| crystal | space group | system | theory | CBM effective mass [m_0] |
|---|---|---|---|---|
| MgSnP<sub>2</sub>O<sub>8</sub> | C2/m, monoclinic | biaxially strained by -0.5% in the (010) plane | DFT (PBEsol) | 0.55 |
| SrBiO3 | P21/c | +3% biaxial strain in the (010) plane, other dimensions held | DFT (PBEsol) | 0.42 |
| Ba<sub>2</sub>AgLiTe<sub>2</sub>F<sub>2</sub> | P-4m2, tetragonal | - | r2SCAN meta-GGA | 0.33 |
| Cu4Al2InBS8 | C2 | -0.5% biaxial strain in the (001) plane | SCAN | 0.26 |